gas-phase dissociative electron attachment e⁻ + Te(NEtMe)2 → Te(NEtMe) + NEtMe⁻ | ωB97M-V//ωB97X-D3(BJ) (remark: not checked against measurements) | 0 K thermochemical threshold energy: 1.14 eV
CH3NCH* on Pt(111) | optB88-vdW//rev-vdW-DF2 (remark: the same calculation in rev-vdW-DF2 missed its lab check) | E_f [CH4(g)/NH3(g)/H2(g) reference]: 1.63 eV
Ge-Ge bond cleavage by HF in the germanium cluster model Ge(OH)2F-GeH3 in water, with 3 extra explicit water molecules and 1 M etchant, via an associative route other than the lowest route identified | PBE0-D3(BJ)/SMD//B3LYP-D4 (remark: this method missed its lab check; the vibrations don't confirm a saddle; ωB97M-V's barriers for Ge and SiGe are far above those from measured etch rates) | activation free energy at 25 °C (largest rise from the reactants or any earlier minimum): 171.0 kJ mol⁻¹
wurtzite-type ZnO with calcium substituted on 25% of the cation sites, (0001) film, biaxial strain ε = 0%, one Zn36Ca12O48 quasirandom cell, lowest-lying unconstrained +P to −P path found, 48 f.u. | HSE06 on r2SCAN+rVV10 geometries (remark: not checked against measurements) | energy barrier to polarisation reversal, ΔEb: 38.0 meV per formula unit